Simulation summary

Formula  Symmetry  Case  Method  Result
W3AlC2  P63/mmc  -  PBEsol  DOS near EF (about ±0.4 eV) 0.650 states/eV per atom
Ti2ZrC  P63/mmc  -  PW91  DOS near EF (about ±0.4 eV) 0.828 states/eV per atom
PbMg5  P-62m  point defect Sn_Mg (next to 10 Mg and 2 Pb), 1/30 substitution  r²SCAN  DOS near EF (about ±0.4 eV) 0.390 states/eV per atom
rhombohedral Cr2Se3  -  point defect Sn_Cr (site 1 of 3), 25% Sn-doped  PBEsol  DOS near EF (about ±0.4 eV) 0.315 states/eV per atom; spin polarisation near the Fermi level 47.06 %; total magnetic moment per cell 8.694 Bohr magnetons; largest atomic spin magnetic moment 2.818 Bohr magnetons